First-principles data

1. anion-substituted WZ GaN ([P] = 2.08% of anions), stress-free, Ga48PN47 cell, single domain: r²SCAN+rVV10 (remark: not checked against measurements) piezoelectric constant e33 0.75 C/m², piezoelectric constant e31 -0.42 C/m², piezoelectric constant e15 -0.30 C/m², piezoelectric constant e31,f of a clamped film -0.60 C/m²
2. Na and Al co-doped wurtzite ZnO (25% and 25% of cation sites, respectively), stress-free, one quasi-random Zn24Na12Al12O48 cell, single domain: PBEsol (remark: not checked against measurements) piezoelectric constant e33 1.25 C/m², piezoelectric constant e31 -0.43 C/m², piezoelectric constant e15 -0.37 C/m², piezoelectric constant e31,f of a clamped film -1.07 C/m²
3. polar orthorhombic (Pca21) Hf0.25Zr0.75O2 with La on 12.5% of the cation sites and compensating vacancies on 3.12% of the O sites, stress-free, one quasi-random Zr21Hf7La4O62 cell, single domain, axis 1 the long one and 3 along the polarization as counted from fluorite: r2SCAN (remark: not checked against measurements; the polar phase is strongly distorted) piezoelectric constant e33 -0.56 C/m², piezoelectric constant e31 -0.62 C/m², piezoelectric constant e32 -0.84 C/m², piezoelectric constant e15 0.01 C/m², piezoelectric constant e24 0.63 C/m²
4. polar orthorhombic (Pca21) HfO2 with Al on 12.5% of the cation sites and Mo on 6.25% of the cation sites, stress-free, one quasi-random Hf26Al4Mo2O64 cell, single domain, axis 1 the long one and 3 along the polarization as counted from fluorite: PBEsol (remark: not checked against measurements) piezoelectric constant e33 -1.87 C/m², piezoelectric constant e31 -2.91 C/m², piezoelectric constant e32 -1.95 C/m², piezoelectric constant e15 -0.62 C/m², piezoelectric constant e24 0.58 C/m²
5. Pca2₁ HfO2:C (3.12% anion-site substitution, 3.12% of O sites vacant for charge compensation), stress-free, Hf32C2O60 cell, single domain, axis 1 the long one and 3 along the polarization as counted from fluorite: r²SCAN+rVV10 (remark: not checked against measurements) piezoelectric constant e33 -1.28 C/m², piezoelectric constant e31 -1.35 C/m², piezoelectric constant e32 -1.16 C/m², piezoelectric constant e15 -0.04 C/m², piezoelectric constant e24 0.69 C/m²
6. Pca2₁ HfO2 with Y on 12.5% and Mo on 6.25% of the cation sites, stress-free, one quasi-random Hf26Y4Mo2O64 cell, single domain, axis 1 the long one and 3 along the polarization as counted from fluorite: PBEsol (remark: not checked against measurements) piezoelectric constant e33 -1.59 C/m², piezoelectric constant e31 -2.04 C/m², piezoelectric constant e32 -1.58 C/m², piezoelectric constant e15 -0.31 C/m², piezoelectric constant e24 0.66 C/m²
7. polar orthorhombic (Pca21) Hf0.25Zr0.75O2 with Ba on 3.12% of the cation sites and compensating vacancies on 1.56% of the O sites, stress-free, one quasi-random Zr24Hf7BaO63 cell, single domain, axis 1 the long one and 3 along the polarization as counted from fluorite: r²SCAN+rVV10 (remark: not checked against measurements) piezoelectric constant e33 -1.58 C/m², piezoelectric constant e31 -1.63 C/m², piezoelectric constant e32 -1.93 C/m², piezoelectric constant e15 -0.26 C/m², piezoelectric constant e24 0.62 C/m²
8. polar orthorhombic (Pca21) HfO2 with Y on 12.5% of the cation sites and compensating vacancies on 3.12% of the O sites, (111) film at -2% biaxial strain, one quasi-random Hf28Y4O62 cell, single domain, axis 1 the long one and 3 along the polarization as counted from fluorite: r2SCAN (remark: not checked against measurements) piezoelectric constant e33 -0.90 C/m², piezoelectric constant e31 -0.47 C/m², piezoelectric constant e32 -0.97 C/m², piezoelectric constant e15 0.14 C/m², piezoelectric constant e24 0.66 C/m²
9. polar orthorhombic (Pca21) Hf0.5Zr0.5O2 with Sr on 6.25% of the cation sites and compensating vacancies on 3.12% of the O sites, (001) film at +2% biaxial strain, one quasi-random Hf15Zr15Sr2O62 cell, single domain, axis 1 the long one and 3 along the polarization as counted from fluorite: r2SCAN (remark: not checked against measurements) piezoelectric constant e33 -1.97 C/m², piezoelectric constant e31 -3.06 C/m², piezoelectric constant e32 -2.33 C/m², piezoelectric constant e15 -0.83 C/m², piezoelectric constant e24 0.23 C/m²
10. Li and Y co-doped wurtzite ZnO (8.33% and 8.33% of cation sites, respectively), stress-free, one quasi-random Zn40Li4Y4O48 cell, single domain: r2SCAN (remark: not checked against measurements) piezoelectric constant e33 1.61 C/m², piezoelectric constant e31 -0.76 C/m², piezoelectric constant e15 -0.51 C/m², piezoelectric constant e31,f of a clamped film -1.75 C/m²
11. polar orthorhombic (Pca21) HfO2 with Ag on 6.25% of the cation sites and compensating vacancies on 4.69% of the O sites, stress-free, one quasi-random Hf30Ag2O61 cell, single domain, axis 1 the long one and 3 along the polarization as counted from fluorite: r²SCAN+rVV10 (remark: not checked against measurements) piezoelectric constant e33 -0.83 C/m², piezoelectric constant e31 0.08 C/m², piezoelectric constant e32 -1.40 C/m², piezoelectric constant e15 0.32 C/m², piezoelectric constant e24 0.81 C/m²
12. polar orthorhombic (Pca21) ZrO2 with Sr on 3.12% of the cation sites, compensating vacancies on 1.56% of the O sites and uncompensated vacancies on 1.56% of the O sites, stress-free, one quasi-random Zr31SrO62 cell, single domain, axis 1 the long one and 3 along the polarization as counted from fluorite: HSE06 (remark: not checked against measurements) piezoelectric constant e33 -1.35 C/m², piezoelectric constant e31 -1.58 C/m², piezoelectric constant e32 -1.66 C/m², piezoelectric constant e15 -0.26 C/m², piezoelectric constant e24 0.61 C/m²